Calculated properties

## In7BiO12 (space group P1), on the lattice of BiSb7O12
DFT (LDA) results
calculated bandgap energy: 0.61 eV

## Al3Ga3S6TeSe2 (space group Cm, no. 8), +2% equibiaxial strain in (001)
BLYP+D3(BJ) results
calculated bandgap energy: 0.67 eV

## SnMo2Se4Te2 (space group Cm, no. 8)
rVV10 results
calculated bandgap energy: 0.00 eV

## MnCo2Ga3 (space group P4/mmm, no. 123), using the MnCo2Al3 cell parameters
HSEsol results
calculated bandgap energy: 0.00 eV

## ScGa2AlN4 (space group Pm, no. 6)
DFT (LDA) results
calculated bandgap energy: 2.84 eV

## L12 Pt3Ag, uniaxial strain ∥ [111]: +2.25%
hybrid DFT (HSE06) results
calculated bandgap energy: 0.00 eV

## BeZn5S5Se (space group P3m1, no. 156)
hybrid DFT (HSE06) results
calculated bandgap energy: 3.00 eV

## La6P2SbAs3 (space group Cm)
hybrid DFT (HSE06) results
calculated bandgap energy: 0.00 eV